Simulation summary

When a S dopant on a F site in B1 LiF (1 out of 16) is calculated with PBE (remark: doubtful: it includes the strain energy of another functional's geometry), the ΔE$_{sub}$ is 7.32 eV.
When a (100)-oriented tetragonal ZrO$_{2}$ surface (5.4 Å thick layer) is calculated with PBE, the ionization potential is 4.91 eV.